[r²SCAN+rVV10] RbTaH2Cl8 [P-1, no. 2]: electron DOS mass m_de = 5.7 m0, CB effective density of states at 300 K = 3.4e+20 per cm³, CB1–CB2 separation = 0.04 eV, hole eff. mass = 5.2 m0, m*_DOS,h = 9.1 m0, valence-band effective DOS at 300 K = 6.9e+20 per cm³
[r²SCAN] CrAmOS2 [C2/m, no. 12]: electron DOS mass m_de = 5.2 m0, CB effective density of states at 300 K = 3e+20 per cm³, energy separation to the next conduction band of the same spin = 0.02 eV, separation between the spin-up and spin-down conduction band minima = 0.73 eV, hole eff. mass = 3.2 m0, m*_DOS,h = 3.3 m0